Calculated properties

DFT-PBE gives LaIn3 (space group Pm-3m) a volume of 27.5 Å³ per atom.